DFT results

1. Ag4Cd2SnGeS8 in #6: PET-OMAD-S (machine-learned potential) heat of formation -0.35 eV/atom
2. TaPtSe2Te2 in Pm: r2SCAN+D3(BJ) mean atomic volume 24.7 Å³ per atom
3. La5RuSn2 in Pbam, (010) surface, 18.7 Å film: DFT (PBEsol) workfunction 2.92 eV
4. MnP-type tungsten phosphide: DFT (LDA) density of states within about 0.2 eV of the Fermi energy 0.402 states/eV per atom
5. Hf4GeC2Bi in P-6m2, neutral N interstitial, 32-atom cell: r2SCAN+SOC density of states within about 0.4 eV of the Fermi energy 0.357 states/eV per atom
6. PdNiGe in #129, Sn incorporated on the Ge sublattice (Sn(Ge)), 1 out of 8: WC density of states within about 0.4 eV of the Fermi energy 0.244 states/eV per atom
7. Ag2CuSnS4 in #82, Al incorporated on the Sn sublattice (Al(Sn)), 1 out of 4: hybrid DFT (HSE06) density of states within about 0.4 eV of the Fermi energy 0.513 states/eV per atom
8. Cu2Sn3(0001) in #194, slab thickness = 6.3 Å: DFT (LDA) (remark: doubtful: it includes the strain energy of another functional's geometry) E_surf 0.89 J m-2